Computed values

Q: What does r²SCAN give for the F-43m SiGe host with phosphorus incorporated at 1.56% of the silicon lattice positions (3.7×10²⁰ cm⁻³) (ordered alloy, periodic array of neutral dopants, at the undoped r2SCAN lattice, no spin-orbit coupling) (remark: not checked against measurements)?
A: The Fermi energy measured from the bottom of the conduction band in the dopant-free host with as many added electrons and a uniform neutralizing background is 0.150 eV.

Task: estimate the HSE06 on r²SCAN geometries result for SnO2 (P42/mnm) with a substitutional arsenic concentration of 1.7×10²¹ cm⁻³ (6.25% of the tin positions) (periodic array of neutral dopants, at the undoped r2SCAN lattice, no spin-orbit coupling) (remark: not checked against measurements; the Fermi level is uncertain).
Answer: height of the Fermi level above the conduction band bottom 1.481 eV

Q: What does LAK on r²SCAN geometries give for GaN (P63mc) with Si on 2.08% of the Ga sites (9.2×10²⁰ cm⁻³) (periodic array of neutral dopants, at the undoped r2SCAN lattice, no spin-orbit coupling) (remark: not checked against measurements)?
A: The height of the Fermi level above the conduction band bottom is 1.124 eV.

Q: What does TASK on r²SCAN geometries give for ZnO (P63mc) with H on 6.25% of the O sites (2.6×10²¹ cm⁻³) (periodic array of neutral dopants, at the undoped r2SCAN lattice, site symmetry 3m, no spin-orbit coupling) (remark: not checked against measurements; another form is close in energy, and other methods may prefer it; the Fermi level is uncertain)?
A: The height of the Fermi level above the conduction band bottom is 1.054 eV.

Q: What does HSE06 on r²SCAN geometries give for Lu-doped ZnO (P63mc, 6.25% of Zn sites substituted, 2.6×10²¹ cm⁻³) (periodic array of neutral dopants, at the undoped r2SCAN lattice, no spin-orbit coupling) (remark: not checked against measurements)?
A: The rigid-band EF − E_CBM of the pure host at equal electron concentration is 1.760 eV and the g(EF) of the undoped host in the rigid-band model at equal electron concentration is 3.1e+21 per eV per cm³.

Task: estimate the r²SCAN result for the F-43m InP host with tellurium incorporated at 1.56% of the phosphorus lattice positions (3.1×10²⁰ cm⁻³) (periodic array of neutral dopants, at the undoped r2SCAN+rVV10 lattice, no spin-orbit coupling) (remark: not checked against measurements; the sampled k-points may miss some valleys).
Answer: height of the Fermi level above the conduction band bottom 0.812 eV

Task: estimate the TASK on r²SCAN geometries result for Sb-doped InGaZnO4 (R3m, 6.25% of Zn sites, 7.7×10²⁰ cm⁻³) (crystal with Ga and Zn in separate layers, periodic array of neutral dopants, at the undoped r2SCAN lattice, site symmetry m, no spin-orbit coupling) (remark: not checked against measurements).
Answer: rigid-band EF − E_CBM of the pure host at equal electron concentration 0.918 eV and g(EF) of the undoped host in the rigid-band model at equal electron concentration 1.5e+21 per eV per cm³

Task: estimate the TASK on r²SCAN geometries result for Br-doped ZnO (P63mc, 2.78% of O sites substituted, 1.2×10²¹ cm⁻³) (periodic array of neutral dopants, at the undoped r2SCAN lattice, no spin-orbit coupling) (remark: not checked against measurements).
Answer: height of the Fermi level above the conduction band bottom 1.136 eV

Q: What does HSE06 on r²SCAN geometries give for heavily tantalum-doped In2O3 (Ia-3) with 6.25% indium-site substitution (1.9×10²¹ cm⁻³) (periodic array of neutral dopants, site beside 6 O, at the undoped r2SCAN lattice, site symmetry 2, no spin-orbit coupling) (remark: not checked against measurements; another form is close in energy, and other methods may prefer it; the band is ill-defined at some k-points)?
A: The height of the Fermi level above the conduction band bottom is 2.195 eV.

Q: What does r²SCAN give for Al-doped ZnO (P63mc, 2.78% of Zn sites substituted, 1.2×10²¹ cm⁻³) (periodic array of neutral dopants, at the undoped r2SCAN lattice, no spin-orbit coupling) (remark: not checked against measurements)?
A: The Fermi energy measured from the bottom of the conduction band in the dopant-free host with as many added electrons and a uniform neutralizing background is 1.222 eV.

Q: What does HSE06 on r²SCAN geometries give for Bi-doped Si (Fd-3m, 3.9×10²⁰ cm⁻³, 0.781 at.% substitutional Bi) (periodic array of neutral dopants, at the undoped r2SCAN lattice, no spin-orbit coupling) (remark: not checked against measurements)?
A: The Fermi energy measured from the bottom of the conduction band in the dopant-free host with as many added electrons and a uniform neutralizing background is 0.167 eV.

Task: estimate the r²SCAN result for ZnO (P63mc) with I on 2.78% of the O sites (1.2×10²¹ cm⁻³) (periodic array of neutral dopants, at the undoped r2SCAN lattice, no spin-orbit coupling) (remark: not checked against measurements).
Answer: rigid-band EF − E_CBM of the pure host at equal electron concentration 1.216 eV and g(EF) of the undoped host in the rigid-band model at equal electron concentration 2e+21 per eV per cm³

Task: estimate the TASK on r²SCAN geometries result for Si3Ge (P-4m2) with As on 6.25% of the Ge sites (7.5×10²⁰ cm⁻³) (ordered alloy, periodic array of neutral dopants, at the undoped r2SCAN lattice, no spin-orbit coupling) (remark: not checked against measurements).
Answer: rigid-band EF − E_CBM of the pure host at equal electron concentration 0.456 eV and g(EF) of the undoped host in the rigid-band model at equal electron concentration 4e+21 per eV per cm³

Q: What does HSE06 on r²SCAN geometries give for Te-substituted 3C-SiC (F-43m, 1.56% of the Si sublattice, dopant concentration 7.6×10²⁰ cm⁻³) (periodic array of neutral dopants, at the undoped r2SCAN lattice, no spin-orbit coupling) (remark: not checked against measurements)?
A: The Fermi energy measured from the bottom of the conduction band in the dopant-free host with as many added electrons and a uniform neutralizing background is 0.668 eV.

Q: What does r²SCAN give for heavily niobium-doped In2O3 (Ia-3) with 6.25% indium-site substitution (1.9×10²¹ cm⁻³) (periodic array of neutral dopants, site beside 6 O, at the undoped r2SCAN lattice, site symmetry 2, no spin-orbit coupling) (remark: not checked against measurements; another form is close in energy, and other methods may prefer it)?
A: The rigid-band EF − E_CBM of the pure host at equal electron concentration is 1.691 eV and the g(EF) of the undoped host in the rigid-band model at equal electron concentration is 2.4e+21 per eV per cm³.

Q: What does TASK on r²SCAN geometries give for In2O3 (Ia-3) with Ge on 3.12% of the In sites (9.5×10²⁰ cm⁻³) (periodic array of neutral dopants, site beside 6 O, at the undoped r2SCAN lattice, site symmetry -3, no spin-orbit coupling) (remark: not checked against measurements; another form is close in energy, and other methods may prefer it)?
A: The rigid-band EF − E_CBM of the pure host at equal electron concentration is 1.110 eV and the g(EF) of the undoped host in the rigid-band model at equal electron concentration is 1.6e+21 per eV per cm³.

Task: estimate the HSE06 on r²SCAN geometries result for 3C-SiC (F-43m) with Bi on 6.25% of the Si sites (3.0×10²¹ cm⁻³) (periodic array of neutral dopants, at the undoped r2SCAN lattice, no spin-orbit coupling) (remark: not checked against measurements).
Answer: height of the Fermi level above the conduction band bottom 0.956 eV

Task: estimate the LAK on r²SCAN geometries result for a 3C-SiC crystal (F-43m) with 1.5×10²¹ arsenic atoms per cubic centimeter incorporated on 3.12% of its silicon sites (periodic array of neutral dopants, at the undoped r2SCAN lattice, no spin-orbit coupling) (remark: not checked against measurements).
Answer: height of the Fermi level above the conduction band bottom 0.618 eV

Q: What does r²SCAN give for 3C-SiC (F-43m) with P on 0.926% of the Si sites (4.5×10²⁰ cm⁻³) (periodic array of neutral dopants, at the undoped r2SCAN lattice, no spin-orbit coupling) (remark: not checked against measurements)?
A: The rigid-band EF − E_CBM of the pure host at equal electron concentration is 0.305 eV and the g(EF) of the undoped host in the rigid-band model at equal electron concentration is 2.3e+21 per eV per cm³.

Task: estimate the r²SCAN result for Br-doped ZnO (P63mc, 6.25% of O sites substituted, 2.6×10²¹ cm⁻³) (periodic array of neutral dopants, at the undoped r2SCAN lattice, no spin-orbit coupling) (remark: not checked against measurements).
Answer: Fermi energy measured from the bottom of the conduction band in the dopant-free host with as many added electrons and a uniform neutralizing background 1.785 eV

Q: What does r²SCAN give for Si3Ge (P-4m2) with As on 4.17% of the Si sites (1.5×10²¹ cm⁻³) (ordered alloy, periodic array of neutral dopants, site beside 2 Si and 2 Ge, at the undoped r2SCAN lattice, site symmetry mm2, no spin-orbit coupling) (remark: not checked against measurements; another form is close in energy, and other methods may prefer it; the sampled k-points may miss some valleys)?
A: The Fermi energy measured from the bottom of the conduction band in the dopant-free host with as many added electrons and a uniform neutralizing background is 0.534 eV.

Task: estimate the HSE06 on r²SCAN geometries result for heavily silicon-doped In2O3 (Ia-3) with 6.25% indium-site substitution (1.9×10²¹ cm⁻³) (periodic array of neutral dopants, site beside 6 O, at the undoped r2SCAN lattice, site symmetry -3, no spin-orbit coupling) (remark: not checked against measurements; another form is close in energy, and other methods may prefer it).
Answer: rigid-band EF − E_CBM of the pure host at equal electron concentration 1.708 eV and g(EF) of the undoped host in the rigid-band model at equal electron concentration 2.3e+21 per eV per cm³

Task: estimate the TASK on r²SCAN geometries result for 4H-SiC (space group P6₃mc) in which Sb replaces 2.78% of the Si atoms (1.3×10²¹ cm⁻³) (periodic array of neutral dopants, site beside 4 C (quasi-cubic), at the undoped r2SCAN lattice, site symmetry 3m, no spin-orbit coupling) (remark: not checked against measurements; another form is close in energy, and other methods may prefer it).
Answer: height of the Fermi level above the conduction band bottom 0.429 eV

Task: estimate the HSE06 on r²SCAN geometries result for the F-43m InP host with tin incorporated at 3.7% of the indium lattice positions (7.3×10²⁰ cm⁻³) (periodic array of neutral dopants, at the undoped r2SCAN+rVV10 lattice, no spin-orbit coupling) (remark: not checked against measurements; the Fermi level is uncertain; the sampled k-points may miss some valleys).
Answer: height of the Fermi level above the conduction band bottom 1.125 eV

Q: What does TASK on r²SCAN geometries give for P63mc 4H-SiC with 0.781% substitution of Si by P (3.8×10²⁰ cm⁻³) (periodic array of neutral dopants, site beside 4 C (quasi-cubic), at the undoped r2SCAN lattice, site symmetry 3m, no spin-orbit coupling) (remark: not checked against measurements; another form is close in energy, and other methods may prefer it)?
A: The rigid-band EF − E_CBM of the pure host at equal electron concentration is 0.245 eV and the g(EF) of the undoped host in the rigid-band model at equal electron concentration is 3e+21 per eV per cm³.

Task: estimate the TASK on r²SCAN geometries result for a 3C-SiC crystal (F-43m) with 1.8×10²¹ arsenic atoms per cubic centimeter incorporated on 3.7% of its carbon sites (periodic array of neutral dopants, at the undoped r2SCAN lattice, no spin-orbit coupling) (remark: not checked against measurements).
Answer: rigid-band EF − E_CBM of the pure host at equal electron concentration 0.761 eV and g(EF) of the undoped host in the rigid-band model at equal electron concentration 4e+21 per eV per cm³

Task: estimate the HSE06 on r²SCAN geometries result for Ge (Fd-3m) with P on 3.12% of the Ge sites (1.4×10²¹ cm⁻³) (periodic array of neutral dopants, at the undoped r2SCAN lattice, no spin-orbit coupling, conduction band edge taken at L) (remark: not checked against measurements; the sampled k-points may miss some valleys).
Answer: Fermi energy measured from the bottom of the conduction band in the dopant-free host with as many added electrons and a uniform neutralizing background 0.501 eV

Q: What does r²SCAN give for ZnO (P63mc) with Hf on 1.39% of the Zn sites (5.9×10²⁰ cm⁻³) (periodic array of neutral dopants, at the undoped r2SCAN lattice, no spin-orbit coupling) (remark: not checked against measurements)?
A: The height of the Fermi level above the conduction band bottom is 1.210 eV.

Task: estimate the TASK on r²SCAN geometries result for a 3C-SiC crystal (F-43m) with 3.0×10²¹ phosphorus atoms per cubic centimeter incorporated on 6.25% of its carbon sites (periodic array of neutral dopants, at the undoped r2SCAN lattice, no spin-orbit coupling) (remark: not checked against measurements).
Answer: Fermi energy measured from the bottom of the conduction band in the dopant-free host with as many added electrons and a uniform neutralizing background 1.040 eV

Q: What does TASK on r²SCAN geometries give for InGaZnO4 (R3m) with Sn on 4% of the Ga sites (4.9×10²⁰ cm⁻³) (crystal with Ga and Zn in separate layers, periodic array of neutral dopants, at the undoped r2SCAN lattice, no spin-orbit coupling) (remark: not checked against measurements)?
A: The Fermi energy measured from the bottom of the conduction band in the dopant-free host with as many added electrons and a uniform neutralizing background is 0.718 eV.

Task: estimate the r²SCAN result for As-doped Ge (Fd-3m, 6.8×10²⁰ cm⁻³, 1.56 at.% substitutional As) (periodic array of neutral dopants, at the undoped r2SCAN lattice, no spin-orbit coupling, conduction band edge taken at L) (remark: not checked against measurements; the sampled k-points may miss some valleys).
Answer: height of the Fermi level above the conduction band bottom 0.378 eV

Task: estimate the r²SCAN result for β-Ga2O3 (C2/m) with Zr on 4.17% of the Ga sites (1.6×10²¹ cm⁻³) (periodic array of neutral dopants, site beside 6 O, at the undoped r2SCAN lattice, site symmetry m, no spin-orbit coupling) (remark: not checked against measurements).
Answer: height of the Fermi level above the conduction band bottom 1.311 eV